According to PBE0@PBE, a freestanding sheet of molybdite (molybdenum(VI) oxide) (1L) has a VBM depth below vacuum of 9.97 eV. Experiment gives MoO3 (Pnma) an ionisation energy of 9.5 eV.

At the DFT-PBE level, a neutral Ge vacancy (V(Ge)) (next to 1 Ge and 3 Si) in Ge₂Si₅ in No. 12 (cell size N_atoms = 42) shows a calculated gap between the highest occupied and lowest unoccupied levels of 0.000 eV.

At the DFT-PBEsol level, a Be substitutional on Ga (Be(Ga)) (site 4 of 7) in As₃Ga₇PSb₃ in No. 1 (sublattice concentration 1/14) (remark: doubtful: it includes the strain energy of another functional's geometry) shows a substitution energy E_sub of 0.43 eV.

At the DFT (LDA) level, a neutral Mo vacancy (V(Mo)) in MoN₂W in No. 194 (32-atom simulation cell, with respect to the elemental phases) (remark: doubtful: it includes the strain energy of another functional's geometry) shows a ΔE_f of 0.42 eV.

At the rev-vdW-DF2 level, neutral Li at an interstitial site (Liᵢ) in boron nitride in No. 187 (cell size N_atoms = 48) shows a maximum host-atom displacement of 0.424 Å.

At the DFT-PBEsol level, GeHfSi₃Ti in No. 5 shows a density of electronic states g(E) within roughly 0.2 eV on either side of the Fermi level of 0.347 states/eV per atom.

According to rVV10, a freestanding sheet of Ga₂SeTe in No. 160 (1L) (remark: doubtful) has a VBM depth below vacuum of 5.28 eV.

At the DFT-PBEsol level, the (010) surface of VW in Cmmm (6.6 Å film) shows a surface energy γ of 3.27 J m-2.

At the DFT-PBE level, a neutral Sb vacancy (V(Sb)) (site 5 of 5) in AlGa₄Sb₅ in No. 8 (30-atom simulation cell, with respect to the elemental phases) (remark: doubtful) shows a ΔE_f of 3.10 eV.

At the DFT-PBEsol level, the B₂NP (11-20) surface in No. 156 (7.2 Å slab) shows a VBM depth below vacuum of 4.92 eV.

At the PBE+D3(BJ) level, a sheet of TaSnS4 in P2/m (2 layers) shows a work function of 5.53 eV.

According to DFT-r2SCAN, lanthanum lutetium oxide in No. 156 has a volume of 14.6 Å^3/atom.

According to DFT-r2SCAN, a (11-20) film of KBiS2 (about 10 Å thick) has an electron affinity (EA) of 3.01 eV.

At the PET-OMat-S (machine-learned potential) level, the α-cobalt (0001) surface in No. 194 (11.9 Å slab) shows a surface energy γ of 2.11 J m-2. As measured, Co (β (HCP), P63/mmc) has a mean surface energy of 2.1 J/m².

According to PBE+D3(BJ), WVS2Te2 in P-6m2 has a density of electronic states g(E) within roughly 0.4 eV on either side of the Fermi level of 0.430 states/eV per atom, a spin polarization around the Fermi energy of -23.87 % and a largest on-site spin moment of 0.672 Bohr magnetons.

According to PBE+rVV10L, IrO₄Pt in No. 65 has a density of electronic states g(E) within roughly 0.2 eV on either side of the Fermi level of 0.701 states/eV per atom.